Calculated properties

vapor-phase HCl addition to MoO$_2$Cl$_2$ producing MoO(OH)Cl$_3$; transition-state theory with Eckart tunneling on PW6B95-D3(BJ)//ωB97X-D3(BJ) (remark: not checked against measurements; part of the path wasn't followed, so the barrier may be higher; may be far slower at low pressure); log10 k at 100 °C (high-pressure limit, k in cm³ molecule⁻¹ s⁻¹) -22.2; log10 k at 200 °C (high-pressure limit, k in cm³ molecule⁻¹ s⁻¹) -20.3; log10 k at 300 °C (high-pressure limit, k in cm³ molecule⁻¹ s⁻¹) -19.1; log10 k at 400 °C (high-pressure limit, k in cm³ molecule⁻¹ s⁻¹) -18.2
amorphous oxide of In and Zn in the atomic ratio 1:2, Zn atom (bonded to 4 O; 2.61 Å from the defect) at interstitial H (charge +1; as a hydroxyl; nearest metals Zn at 2.4 Å, Zn at 2.6 Å, Zn at 2.6 Å, Zn at 2.6 Å and Zn at 2.7 Å); HSE06 on r2SCAN geometries (remark: such values missed their lab check; a learned potential made the glass; the structure isn't a minimum in HSE06); ⁶⁷Zn quadrupolar coupling constant C_Q 31.5 MHz